DFT results

Crystal	Symmetry	Case	Method	Remark	Integrated spin density summed over all O sites [electrons]	Integrated spin density summed over all Pd sites [electrons]	Integrated spin density summed over all Zr sites [electrons]
monoclinic zirconium dioxide	P2_1/c	palladium dopant on a zirconium site, net charge +2, spin quantum number 1, approx. C1 local symmetry	r²SCAN on HSE06 geometries	a lower, rearranged state exists	1.94	0.12	-0.06